Calculated properties

Task: estimate the DFT-LDA result for AuMg₅ [P6̄2m, No. 189].
Answer: density of electronic states g(E) within roughly 0.2 eV on either side of the Fermi level 0.270 states/eV per atom

Task: estimate the GGA-PBEsol result for In₃Se₂S₂ [C2/m, No. 12] ((001) plane strained biaxially by -4.5%, remaining dimensions unchanged).
Answer: density of electronic states g(E) within roughly 0.2 eV on either side of the Fermi level 0.171 states/eV per atom, energy difference ΔE with respect to the unstrained lattice 41.76 meV/atom and average in-plane stress (tensile positive) -7.280 GPa

Q: What does GGA-PBEsol give for Ba2Ag2Al [Immm]?
A: The density of electronic states g(E) within roughly 0.2 eV on either side of the Fermi level is 0.686 states/eV per atom, the isotropic shear modulus μ (Hill approximation) is 14.79 GPa, the VRH Young's modulus is 38.83 GPa, the ν_VRH is 0.313, the longitudinal wave speed cL in a polycrystal is 3.004 km s⁻¹ and the shear sound speed (polycrystalline) is 1.569 km s⁻¹.

Q: What does HSE give for Cu2HgTe2 [Pmmn] (remark: doubtful)?
A: The density of electronic states g(E) within roughly 0.2 eV on either side of the Fermi level is 0.342 states/eV per atom.